Calculated properties

intermetallic TiPt2, (010) film, t ≈ 8 Å, outermost Pt atoms replaced with Pd
functional: hybrid DFT (HSE06)
total magnetic moment per atom: 0.10 μ_B/atom